Simulation summary

Task: estimate the optB86b-vdW result for a 5-layer stack of MoS2 in AbA BaB AcA CaC AcA stacking (site order: bottom to top, uppercase = anion) (remark: not checked against measurements).
Answer: fixed lattice constant (a = a_monolayer) 3.161 Å, layer-layer binding energy per vdW interface 25.31 meV Å⁻², electrostatic potential step Δφ across the slab (vacuum above minus below) -58.2 mV and out-of-plane polarization P_2D (positive upward) -0.515 pC/m

Q: What does optB86b-vdW give for a 3-layer stack of H-MoTe2 in AbA BcB CbC stacking (sites lettered from the bottom, anions in capitals) (remark: not checked against measurements)?
A: The fixed lattice constant (a = a_monolayer) is 3.518 Å, the layer-layer binding energy per vdW interface is 25.47 meV Å⁻², the electrostatic potential step Δφ across the slab (vacuum above minus below) is -56.9 mV and the out-of-plane polarization P_2D (positive upward) is -0.504 pC/m.

Q: What does rev-vdW-DF2 give for the AbA/CaC/AcA polytype of 3-layer WSe2 (site order: bottom to top, uppercase = anion) (remark: not checked against measurements)?
A: The fixed lattice constant (a = a_monolayer) is 3.299 Å, the layer-layer binding energy per vdW interface is 22.71 meV Å⁻², the electrostatic potential step Δφ across the slab (vacuum above minus below) is 53.4 mV and the out-of-plane polarization P_2D (positive upward) is 0.473 pC/m.

Task: estimate the rev-vdW-DF2 result for a 5-layer stack of BN in Ab Ca Ab Ba Ab stacking (site order: bottom to top, uppercase = anion) (remark: not checked against measurements).
Answer: fixed lattice constant (a = a_monolayer) 2.509 Å, layer-layer binding energy per vdW interface 21.24 meV Å⁻², electrostatic potential step Δφ across the slab (vacuum above minus below) 5.0 mV and out-of-plane polarization P_2D (positive upward) 0.044 pC/m